Simulation summary

Compound; Symmetry; Functional; Average electron effective mass [mₑ]
C₁₃H₁₅NO₃; Cc; r²SCAN+rVV10; 28.00
CsHgIBr₂; P2₁/m; r²SCAN+rVV10; 0.50
Cs₂KI₃; P3̄m1; r²SCAN+rVV10; 0.36
CaAgP; P4/nmm; r2SCAN; 0.64
4H-BaSrMn₂O₆; -; r²SCAN+U; 2.10
SiH2SeS; P1; r²SCAN+rVV10; 0.42
Ba3In2WO9; P-3m1; r2SCAN; 2.40
BaCrO₄; P2₁/c; r2SCAN; 8.20